Simulation summary

We ran PBEsol+SOC on famatinite-type Cu3AsSe4 (+1.6% strain applied along the [001] axis) and found that its near-Fermi-level density of states (DOS, window half-width ≈ 0.2 eV) is 0.314 states/eV per atom.
We ran vdW-DF on NbMoPtAl5 [Pmm2] and found that its near-Fermi-level density of states (DOS, window half-width ≈ 0.2 eV) is 0.438 states/eV per atom.
When Al4BNSb4 [R3m] is calculated with mBEEF, the near-Fermi-level density of states (DOS, window half-width ≈ 0.2 eV) is 0.101 states/eV per atom.
We ran r2SCAN+rVV10+SOC on Ti2Zn2Sn [Cmmm] (on the lattice of Sc2Zn2Sn) and found that its near-Fermi-level density of states (DOS, window half-width ≈ 0.2 eV) is 0.734 states/eV per atom.
We ran vdW-DF-C09 on VNbCN [P4/nmm] and found that its near-Fermi-level density of states (DOS, window half-width ≈ 0.2 eV) is 0.546 states/eV per atom.
When Au2RuZr [P4/mmm] is calculated with r2SCAN+SOC, the near-Fermi-level density of states (DOS, window half-width ≈ 0.2 eV) is 0.178 states/eV per atom and the ⟨vF⟩ is 3.886 10⁵ m/s.
When SnHgSr [P6_3mc] (-1% strain applied along the [0001] axis) is calculated with PBEsol, the near-Fermi-level density of states (DOS, window half-width ≈ 0.2 eV) is 0.134 states/eV per atom, the strain-induced change in total energy is 0.411 meV per atom and the applied uniaxial stress (σ > 0 for tension) is -0.456 GPa.
When PtIrSi [P4/nmm] is calculated with HSE06, the near-Fermi-level density of states (DOS, window half-width ≈ 0.2 eV) is 0.311 states/eV per atom.
When Z-phase TaCrN [P4/nmm] (+1.5% biaxial strain in the (001) plane) is calculated with r2SCAN, the near-Fermi-level density of states (DOS, window half-width ≈ 0.2 eV) is 0.368 states/eV per atom, the strain-induced change in total energy is 12.15 meV per atom and the avg. in-plane stress (+ = tension) is 11.19 GPa.
We ran MS2 on ScCuNiSn [F-43m] and found that its near-Fermi-level density of states (DOS, window half-width ≈ 0.2 eV) is 0.400 states/eV per atom and its ⟨vF⟩ is 4.574 10⁵ m/s.
We ran r2SCAN on AlCoIrTi [F-43m] (at a pressure of 8 GPa) and found that its near-Fermi-level density of states (DOS, window half-width ≈ 0.2 eV) is 0.263 states/eV per atom, its ⟨vF⟩ is 4.612 10⁵ m/s, its spin polarisation of the electronic states near the Fermi level is 99.97 % and its largest local magnetic moment (spin contribution) is 1.238 μ_B.
When TiLiTe2 [P-3m1] (with the lattice vectors of LiScTe2) is calculated with r2SCAN+SOC, the near-Fermi-level density of states (DOS, window half-width ≈ 0.2 eV) is 0.436 states/eV per atom, the largest local magnetic moment (spin contribution) is 0.949 μ_B and the maximum absolute site-resolved orbital moment m_orb is 0.018 μ_B.
We ran PBEsol on Pd3ScMg2 [P4/mmm] (-1.5% strain applied along the [110] axis) and found that its near-Fermi-level density of states (DOS, window half-width ≈ 0.2 eV) is 0.457 states/eV per atom and its applied uniaxial stress (σ > 0 for tension) is -2.173 GPa.
We ran r2SCAN on Ag2LiSi [Fm-3m] and found that its near-Fermi-level density of states (DOS, window half-width ≈ 0.2 eV) is 0.234 states/eV per atom and its ⟨vF⟩ is 11.32 10⁵ m/s.
When KSmSe2 [R-3m] is calculated with HSE06, the near-Fermi-level density of states (DOS, window half-width ≈ 0.2 eV) is 0.740 states/eV per atom, the spin polarisation of the electronic states near the Fermi level is 98.76 % and the largest local magnetic moment (spin contribution) is 5.400 μ_B.
We ran PBEsol+SOC on YMn2GeSi [I4mm] and found that its near-Fermi-level density of states (DOS, window half-width ≈ 0.2 eV) is 0.577 states/eV per atom, its largest local magnetic moment (spin contribution) is 1.889 μ_B and its maximum absolute site-resolved orbital moment m_orb is 0.026 μ_B.
When CuRh [R-3m] (with the lattice vectors of PtCu) is calculated with PBEsol, the near-Fermi-level density of states (DOS, window half-width ≈ 0.2 eV) is 1.416 states/eV per atom, the ⟨vF⟩ is 3.354 10⁵ m/s, the largest local magnetic moment (spin contribution) is 0.000 μ_B, the unscreened plasma energy averaged over polarisation directions is 6.689 eV, the Drude plasma frequency for light polarized in the basal plane is 7.121 eV and the product of resistivity and electron mean free path, averaged over directions is 5.101 10⁻¹⁶ Ω m².
We ran MS2 on NbHfC2 [R3m] (with the lattice vectors of TiNbC2) and found that its near-Fermi-level density of states (DOS, window half-width ≈ 0.2 eV) is 0.454 states/eV per atom and its ⟨vF⟩ is 3.286 10⁵ m/s.
When L12 Pd3Fe (+1.5% (110) biaxial strain) is calculated with OFR2, the near-Fermi-level density of states (DOS, window half-width ≈ 0.2 eV) is 0.817 states/eV per atom, the ⟨vF⟩ is 3.220 10⁵ m/s, the spin polarisation of the electronic states near the Fermi level is -45.65 %, the largest local magnetic moment (spin contribution) is 3.326 μ_B, the strain-induced change in total energy is 6.229 meV per atom and the avg. in-plane stress (+ = tension) is 4.742 GPa. When unstrained Pd3Fe (Pm-3m) is measured, the ordered moment is 2.86 μB (for Fe, ordered alloy, neutron diffraction).
When Ga3CuSc2 [P3m1] (with the lattice vectors of Sc2AuGa3) is calculated with PBEsol+SOC, the near-Fermi-level density of states (DOS, window half-width ≈ 0.2 eV) is 0.249 states/eV per atom.
We ran LDA on Co2Si (dicobalt silicide) [Fm-3m] and found that its near-Fermi-level density of states (DOS, window half-width ≈ 0.2 eV) is 1.607 states/eV per atom, its ⟨vF⟩ is 2.814 10⁵ m/s, its largest local magnetic moment (spin contribution) is 0.000 μ_B and its spin polarisation of the electronic states near the Fermi level is -23.83 %.
We ran optB86b-vdW on SnVZr [P4/nmm] and found that its near-Fermi-level density of states (DOS, window half-width ≈ 0.2 eV) is 0.550 states/eV per atom.
We ran r2SCAN on Ti2Rh2Co3Ni [Fmmm] (+2.4% uniaxial strain along [001]) and found that its near-Fermi-level density of states (DOS, window half-width ≈ 0.2 eV) is 0.921 states/eV per atom, its strain-induced change in total energy is 5.046 meV per atom and its applied uniaxial stress (σ > 0 for tension) is 5.614 GPa.
When ZrTaC [R3m] is calculated with r2SCAN, the near-Fermi-level density of states (DOS, window half-width ≈ 0.2 eV) is 0.602 states/eV per atom, the ⟨vF⟩ is 4.295 10⁵ m/s, the unscreened plasma energy averaged over polarisation directions is 4.734 eV, the Drude plasma frequency for light polarized in the basal plane is 4.403 eV, the ωp ∥ c is 5.335 eV and the product of resistivity and electron mean free path, averaged over directions is 10.70 10⁻¹⁶ Ω m².
When Ga2In2N3As [Pmm2] (+3.6% biaxial (010) strain at constant perpendicular cell length) is calculated with PBEsol, the near-Fermi-level density of states (DOS, window half-width ≈ 0.2 eV) is 0.138 states/eV per atom, the strain-induced change in total energy is 32.45 meV per atom and the avg. in-plane stress (+ = tension) is 8.413 GPa.
We ran r2SCAN-L on SnGaFe [F-43m] (remark: not the ground state; doubtful) and found that its near-Fermi-level density of states (DOS, window half-width ≈ 0.2 eV) is 1.001 states/eV per atom and its ⟨vF⟩ is 3.776 10⁵ m/s.
We ran AM05 on FeSc3O [Pm-3m] and found that its near-Fermi-level density of states (DOS, window half-width ≈ 0.2 eV) is 1.213 states/eV per atom, its spin polarisation of the electronic states near the Fermi level is 16.23 % and its largest local magnetic moment (spin contribution) is 2.330 μ_B.
We ran HISS on Os3As2 [P-3m1] and found that its near-Fermi-level density of states (DOS, window half-width ≈ 0.2 eV) is 0.385 states/eV per atom.
We ran vdW-DF-cx on Y2ZnIn [Fm-3m] (+1% biaxial strain in the (110) plane) and found that its near-Fermi-level density of states (DOS, window half-width ≈ 0.2 eV) is 0.752 states/eV per atom and its ⟨vF⟩ is 3.161 10⁵ m/s.
We ran LDA on AgCsAsCl6 [C2] (remark: doubtful: the average over energy may be far from the value at the Fermi level itself, and can even change the other way) and found that its near-Fermi-level density of states (DOS, window half-width ≈ 0.2 eV) is 0.574 states/eV per atom.
We ran PBEsol on MgLa3Y2 [P4/mmm] (+0.75% uniaxial strain along [110]) and found that its near-Fermi-level density of states (DOS, window half-width ≈ 0.2 eV) is 1.415 states/eV per atom, its strain-induced change in total energy is 0.092 meV per atom and its applied uniaxial stress (σ > 0 for tension) is 0.192 GPa.
We ran LDA on Zr3SSe3Te2 [P3m1] and found that its near-Fermi-level density of states (DOS, window half-width ≈ 0.2 eV) is 0.243 states/eV per atom.